DFT results

[DFT-r2SCAN] S substituting for Si at the coincidence interface of tetragonal WSi2(110) with Ti-terminated TiN(111), one solute atom per 0.71 nm², matched at 4:9 surface cells, rotated by 0.2°, TiN strained by 1.2% and 0.4% (remark: not checked against measurements; an idealized interface, with no sites tried inside the TiN; the conductor would break within itself first): free-surface segregation energy (substitutional, bulk WSi2 reference, solute on the WSi2 fracture face, negative = binding) = -3.19 eV
[optB86b-vdW on r²SCAN geometries] V2N (space group P-31m), Al on N's site, the lowest of the inequivalent sites, rich limits set by the pure elements or spontaneous vacancies, ignoring other compounds (remark: not checked against measurements): solution energy of Al under V-rich conditions, relative to bulk Al = 3.93 eV, solution energy of Al under N-rich conditions, relative to bulk Al = 7.22 eV
[harmonic transition-state theory on optB88-vdW//rev-vdW-DF2] elementary step CH2C(CH)CH* → CH2CCH* + CH* on the Ru/Si-terminated (110) surface of RuSi in the CsCl structure type (remark: the same calculation in rev-vdW-DF2 missed its lab check on barriers): decadic logarithm of the forward rate coefficient in s⁻¹ at 200 °C = 2.4, decadic logarithm of the forward rate coefficient in s⁻¹ at 300 °C = 4.3, decadic logarithm of the forward rate coefficient in s⁻¹ at 400 °C = 5.7, log10 of the reverse rate constant in s⁻¹ at 300 °C, per site at unit coverages = 4.9
[ωB97M-V without VV10//ωB97X-D3(BJ)] gaseous SnH3(NHMe), name: trihydrido(methylamido)tin: dipole moment = 0.77 D
[DFT-HSE06] Cr_W–H_ad complex in free-standing monolayer 2H-WSe2 (remark: the same atoms are lower as another defect; a hybrid suits the metal reservoir poorly; not checked against measurements): formation energy when neutral (from bcc Cr, H2 gas and bcc W) = 1.96 eV
[r²SCAN ΔSCF on r²SCAN+rVV10 geometries] (0001) surface of β-Si3N4 with NH2 and NH coverages of 6.0 and 6.0 nm⁻², surface N atom (bonded to 2 H and Si, and to Si of the adsorbate; donating an H bond to N; level with the adsorbate-free surface's top heavy atom) beside intact adsorbed SiCl2, coverage 0.67 × 10¹⁴ cm⁻² (remark: its lab check passed, but had no case like this; at best metastable, as a reacted form is lower): N 1s XPS peak position on a binding-energy scale zeroed at the adsorbate-free surface's vacuum level and calibrated with one measured line = 402.98 eV, N 1s chemical shift referenced to the substrate's own N 1s line = 2.56 eV, initial-state contribution to the N 1s core-level shift relative to the substrate peak = 2.05 eV, N 1s core-level shift from the substrate line (final-state part only) = 0.51 eV
[r²SCAN+rVV10] one In atom on a free-standing octahedral (1T) PtSe2 monolayer missing one Se atom from the upper face and a nearest Se atom from the lower face (remark: this method missed its lab check; may not be converged): depth of the deepest binding site below the free-atom energy (positive if bound) = 3.49 eV, energy of the transition state for crossing the sheet, with the free atom as zero = -2.54 eV, energy relative to bulk In at its deepest site = -0.85 eV, transition-state energy for passing through the sheet, relative to bulk In = 0.11 eV, energy of the most strongly bound site measured from the adatom state on the pristine sheet = -1.77 eV, transition-state energy of through-layer migration, adatom on the pristine layer as reference = -0.81 eV
[detailed balance with unit sticking on rev-vdW-DF2] CF2CO adsorbed on Ru(0001) (remark: this method missed its lab check on binding energies): log₁₀ of the desorption rate coefficient in s⁻¹ at 200 °C = -16.1, log₁₀ of the desorption rate coefficient in s⁻¹ at 300 °C = -10.1, log₁₀ of the desorption rate coefficient in s⁻¹ at 400 °C = -5.9
[r²SCAN+rVV10//rev-vdW-DF2] the reaction CCHC(C)O* + O* → CCC(C)O* + OH* on Mo(321) (remark: not checked against measurements): ΔE_rxn (species adsorbed separately) = 0.79 eV
[r²SCAN+rVV10//rev-vdW-DF2] the reaction Rh(Me-amd)(CO)2* → Rh(CO)2* + Me-amd* on Si-terminated MnP-type RhSi(011) (axes b < a < c), Me-amd: N,N'-dimethylacetamidinate (remark: this method puts whole depositions too far uphill): ΔE_rxn (species adsorbed separately) = -0.72 eV
[ωB97X-D3(BJ)] the reactant complex of the gas-phase ligand exchange Rh(cod)Cp + AlCl3 → Rh(cod)Cl + AlCpCl2, singlet; cod: 1,5-cyclooctadiene: separation of the aluminum and carbon atoms between which the reaction forms a bond = 2.15 Å, Al–C Mayer BO (bond made in the reaction) = 0.59
[TASK on r²SCAN geometries] β-Ga2O3 (C2/m) with Nb on 8.33% of the Ga sites (3.2×10²¹ cm⁻³), periodic array of neutral dopants, site beside 6 O, at the undoped r2SCAN lattice, site symmetry m, no spin-orbit coupling (remark: not checked against measurements; dopant states pin the Fermi level, so the carrier count is an estimate): mean energy of the lowest majority-spin Nb d level in the conduction band (above the valence band edge) = 4.52 eV, bottom of the lowest majority-spin Nb d level in the conduction band (above the valence band edge) = 4.42 eV, top of the lowest majority-spin Nb d level in the conduction band (above the valence band edge) = 4.58 eV, occupancy of the lowest majority-spin Nb d level in the conduction band = 95 %, share on Nb of the lowest majority-spin Nb d level in the conduction band = 80 %
[LAK on r²SCAN geometries] amorphous oxide of In and Zn in the atomic ratio 1:5, O atom (bonded to 4 Zn; to 1 In and 3 Zn without the defect; 3.79 Å from the defect) at an O vacancy (charge 0; the missing O was bonded to 3 In and 2 Zn; nearest metals In at 1.5 Å, Zn at 2.2 Å, Zn at 2.3 Å, In at 2.6 Å and In at 2.6 Å) (remark: such values missed their lab check; a learned potential made the glass): nuclear quadrupole coupling constant C_Q of ¹⁷O = 1.79 MHz
[ωB97X-D3(BJ)] the gas-phase protolysis Ga(C2H5)3 + HCOOH → Ga(C2H5)2(HCOO) + C2H6: r(Ga–C) of the reacting bond in the first reactant = 1.98 Å, Ga–C Mayer bond order in the first reactant (reacting bond) = 1.01, Hirshfeld stockholder charge of the first reactant's gallium atom = 0.50 e, internuclear distance of the reacting H–O bond in the second reactant = 0.97 Å, Mayer bond index for the H-O bond that reacts in the second reactant = 0.95
[CCSD(T)//ωB97X-D3(BJ)] gas-phase dipolar dissociation e⁻ + Si(SiH3)F2 → SiF2⁻ + SiH3⁺ + e⁻ (remark: not checked against measurements): thermodynamic threshold energy at 0 K = 8.99 eV
[DFT-r2SCAN] nickel monoaluminide (NiAl) (space group Pm-3m, no. 221), (111) surface plane, slab thickness 16.5 Å, surface cell 1×1, ions relaxed, plane spacing d = 0.83 Å at the cut, as-cut terminations Ni and Al, Ni side, Al atom at depth 2.26 Å (outermost atom at 0): outward displacement from the ideal bulk position = -0.04 Å, lateral displacement relative to the bulk-terminated position = 0.00 Å, net Bader charge = 1.90 e, shortest aluminum-nickel distance = 2.262 Å
[DD-PBE0 on HSE06 geometries] baddeleyite-type hafnium dioxide, F replacing O complexed with an O vacancy, charge -2, spin 1/2, on the O site with 4 Hf at a mean 2.20 Å and the O site with 3 Hf at a mean 2.08 Å, about C1 symmetry, nucleus: Hf with 7 O at 2.06 to 2.23 Å, 3.95 Å from the atom with the most spin: local spin population from Voronoi analysis = 0.022 electrons
[r²SCAN + T-matrix and Boltzmann transport] indium gallium zinc oxide (ZnInGaO4) (space group R3m, no. 160), Fe replacing In, ordered host, defect charge +2, spin moment 3 μ_B per defect, carrier scattering of phonons omitted, direction-averaged (remark: this method missed its lab check on dopants that give free carriers; the defect's scattering is probably a little low; leaves out scattering by the defect's spin or reorientation; the change in the bonds probably reaches beyond the atoms calculated; the real, disordered material conducts heat much less well): κ_L at 300 K with 1 × 10¹⁷ defects/cm³ = 24.8 W/m-K, lattice component of the thermal conductivity at 300 K with 1 × 10¹⁸ defects per cm³ = 24.7 W/m-K, lattice thermal conductivity (LTC) with 1 × 10^19 defects/cm^3 at T = 300 K = 24.0 W/m-K, phonon thermal conductivity at 300 K and a defect density of 1 × 10²⁰ cm⁻³ = 20.0 W/m-K, κ_L at 300 K with 1 × 10²¹ defects/cm³ = 11.3 W/m-K
[ωB97M-V//ωB97X-D3(BJ)] dissociative electron capture by gaseous GeCl2(PH3) to form atomic chlorine and GeCl(PH3)⁻ (a loose cluster of fragments) (remark: not checked against measurements; a ground state's spin is unsure): thermodynamic threshold energy at 0 K = 3.02 eV
[transition-state theory on ωB97M(2)//PBE0-D3(BJ) with Lindemann falloff] gas-phase reaction Al(CH3CH(CH2)CH3)2(hfac) → Al(CH3CH(CH2)CH3)(hfac)(CH3) + CH3CHCH2, hfac: hexafluoroacetylacetonate (remark: the same calculation in ωB97M-V missed its lab check on main-group rates): log₁₀ of the unimolecular rate constant k_uni (s⁻¹) at 300 °C in 100 Pa of N2 = -8.0
[HISS] germanium (Ge), N-vacancy complex, overall spin moment 0 μB when the defect charge is -1, 1 μB when it is -2 (remark: the spin is unsure): ΔQ in the one-dimensional configuration coordinate diagram (-1/-2) = 3.10 amu^½ Å, largest shift in atomic position between the relaxed -1 and -2 charge states = 0.15 Å
[harmonic transition-state theory on optB88-vdW//rev-vdW-DF2] *AlHCl2 → *AlCl2 + *H over Ir(111) (remark: the same calculation in rev-vdW-DF2 missed its lab check on barriers; a bond is so stretched that an adsorbate may be little more than its pieces): decadic logarithm of the forward rate coefficient in s⁻¹ at 200 °C = 11.7, decadic logarithm of the forward rate coefficient in s⁻¹ at 300 °C = 12.0, decadic logarithm of the forward rate coefficient in s⁻¹ at 400 °C = 12.2
[ωB97M-V/SMD//B3LYP-D4] the aqueous cleavage of the Si-Si bond of SiH(OH)2-SiH3 (a cluster model of silicon) by HF2⁻, 3 further explicit waters, etchant at 1 mol/L, associative path (remark: this method missed its lab check): free energy of activation ΔG_act (25 °C, max. rise from reactants or any prior minimum) = 51.4 kJ/mol, log10 of the per-bond transition state theory rate in s⁻¹ at 25 °C in 1 M etchant = 3.8, log10 of the bimolecular Eyring rate constant per bond (L mol⁻¹ s⁻¹, 25 °C, dilute limit) = 3.8
[DFT-r2SCAN] self-trapped holes (peroxide, charge state +2) in amorphous In-Zn-O (In:Zn = 1:3), Fermi level at the conduction band minimum, against the perfect film (remark: a learned potential made the glass; not checked against measurements, and a related check on crystals missed): standard deviation over sites at the top of the valence band of the formation energy (charge +2) = 0.48 eV
[detailed balance with unit sticking on RPBE//rev-vdW-DF2] Al(N(CH3)2)2(CH3) adsorbed on Al-terminated Al3Ta(110) (remark: the same calculation in rev-vdW-DF2 missed its lab check on binding energies): log₁₀ of the desorption rate coefficient in s⁻¹ at 200 °C = 7.4, log₁₀ of the desorption rate coefficient in s⁻¹ at 300 °C = 9.7, log₁₀ of the desorption rate coefficient in s⁻¹ at 400 °C = 11.3
[RPBE on rescaled rev-vdW-DF2 geometries] S in place of one Rh atom in the top plane of the stepped Rh(211) surface (remark: the same calculation in rev-vdW-DF2 missed its lab check on pure metals): energy to replace one rhodium atom with sulfur, using gaseous H2S minus H2 as the source and solid rhodium as the sink = -1.25 eV
[r²SCAN on r²SCAN+rVV10 geometries] unsupported (101) nanosheet comprising 8 cationic layers of orthorhombic Pca21-ZrO2, c as the polar axis, uptake of 5 H2O per surface in a 37 Å² cell (remark: not checked against measurements; includes the effect of the field from its faces' net charge; it may have no barrier to the lower form; only metastable): slab energy in excess of the bulk crystal and free H2O at 0 K, divided by the total area of both surfaces = -0.541 J/m², E_rel w.r.t. monoclinic P21/c bulk and H2O(g) at 0 K = -106.5 meV per cation
[B2GP-PLYP-D3(BJ)//ωB97X-D3(BJ)] H atom loss from gaseous SbH2(SH) to form SbH(SH) (remark: not checked against measurements): dissociation energy at 0 K = 2.57 eV
[r²SCAN+rVV10] antiparallel bilayer PtSe2 sliding from AbC AcB to AbC BaC stacking, biaxial strain of +2%, stacking sequence read from the bottom up, capital letters denote anions (remark: this method missed its lab check): shear soliton width (Frenkel-Kontorova model) = 3.07 nm
[r²SCAN+rVV10] monoclinic (P21/c) Hf0.5Zr0.5O2 with Mg on 3.12% of the cation sites and compensating vacancies on 1.56% of the O sites, clamped to the polar phase's (001) plane at -3% biaxial strain, in its own lowest orientation, one quasi-random Zr16Hf15MgO63 cell: effective coordination number of magnesium = 5.7, average length of bonds to Mg = 2.087 Å, effective coordination number of hafnium = 6.6, average length of bonds to Hf = 2.098 Å, effective coordination number of zirconium = 6.5, average length of bonds to Zr = 2.109 Å
[DFT-r2SCAN] amorphous oxide of In and Zn in the atomic ratio 1:1, O atom (bonded to 2 In and 2 Zn; 3.00 Å from the defect) at interstitial H (charge -1; as H on metal; nearest metals Zn at 1.7 Å, In at 1.9 Å, Zn at 2.5 Å, Zn at 3.2 Å and In at 3.3 Å) (remark: such values missed their lab check; a learned potential made the glass; usually not the lowest form at this charge): nuclear quadrupole coupling constant C_Q of ¹⁷O = 2.80 MHz, electric-field-gradient (EFG) asymmetry η = 0.24
[RPBE//rev-vdW-DF2] *HCN → *CH + *N over Ni(111) (remark: not checked against measurements): ΔE_rxn (species adsorbed separately) = 0.07 eV